First-principles data

With r²SCAN, we obtain for Se$_{P}$ (site 2 of 5) in B$_6$P$_5$As [Cm] (1-in-10 replacement) a lattice parameter along the a axis of 16.85 Å, a length of lattice vector b of 3.254 Å, a lattice constant c of 5.649 Å, an average distance from the dopant site to its 4 nearest neighbors of 2.097 Å and a ΔV/V (per-atom volumes) of 1.579 %. Calculations on W$_{Mo}$ in Nb$_2$Mo$_2$AlC$_3$ (niobium molybdenum aluminum carbide) [P6$_3$/mmc] (25% W-doped) with r²SCAN yield a lattice parameter along the a axis of 3.120 Å, a lattice constant c of 23.67 Å, an average distance from the dopant site to its 3 nearest neighbors of 2.086 Å and a ΔV/V (per-atom volumes) of -0.029 %. With r²SCAN, we obtain for CaMgP (calcium magnesium phosphide) [I4/mmm] a lattice parameter along the a axis of 4.128 Å and a lattice constant c of 14.94 Å. Calculations on Se substituting for As (site 1 of 2) in MgHfAs2 [R3m] (1 in 32) with r²SCAN yield a lattice parameter along the a axis of 3.836 Å, a lattice constant c of 19.69 Å, an average distance from the dopant site to its 6 nearest neighbors of 2.824 Å and a ΔV/V (per-atom volumes) of 0.061 %. With HSE06, we obtain for Zn$_3$Hg$_3$Se$_4$Te$_2$ [Cm] a lattice parameter along the a axis of 15.88 Å, a length of lattice vector b of 4.303 Å and a lattice constant c of 10.26 Å. Calculations on AgZn2GaO4 [I-42m] with HSE06 yield a lattice parameter along the a axis of 4.836 Å, a lattice constant c of 8.698 Å, a density of 6.078 g/cm^3, a mean NN distance of 1.945 Å and a closest atom–atom distance of 1.850 Å. As measured, ErAuCu4 (F-43m) has a = 7.079 Å (AuBe5 type, 298 K, annealed at 500 C, value read from a graph, X-ray powder diffraction). Calculations on the Er-Au-Cu compound ErAuCu$_4$ [F$\bar{4}$3m] with PBEsol yield a lattice parameter along the a axis of 7.003 Å. As measured, Ru3Sn7 (Im-3m) has a = 9.351 Å (Ir3Sn7 type (D8f)). With r²SCAN, we obtain for the Ru-Sn compound Ru$_3$Sn$_7$ [Im$\bar{3}$m] a lattice parameter along the a axis of 9.398 Å. With r²SCAN+D3(BJ), we obtain for I$_{Se}$ (site 2 of 4) in ordered Hf$_{0.5}$Zr$_{0.5}$SnSe$_4$ [P$\bar{3}$m1] (1-in-24 replacement) a lattice parameter along the a axis of 3.809 Å, a lattice constant c of 25.15 Å, an average distance from the dopant site to its 3 nearest neighbors of 3.052 Å and a ΔV/V (per-atom volumes) of 2.026 %. With r²SCAN, we obtain for Bi substituting for Ge in ZrNiGe [P4/nmm] (1 in 8) a lattice parameter along the a axis of 3.897 Å, a lattice constant c of 6.429 Å, an average distance from the dopant site to its 9 nearest neighbors of 2.784 Å and a ΔV/V (per-atom volumes) of 3.085 %. With r²SCAN, we obtain for N$_{C}$ (next to 2 Tc and 4 U) in UTcC$_2$ (uranium technetium carbide) [Pnma] (6.25% N-doped) a lattice parameter along the a axis of 5.592 Å, a length of lattice vector b of 3.147 Å, a lattice constant c of 11.01 Å, an average distance from the dopant site to its 6 nearest neighbors of 2.326 Å and a ΔV/V (per-atom volumes) of -0.191 %. With HSE06, we obtain for LaScGeO5 [C2/c] a lattice parameter along the a axis of 6.891 Å, a length of lattice vector b of 9.279 Å and a lattice constant c of 7.297 Å.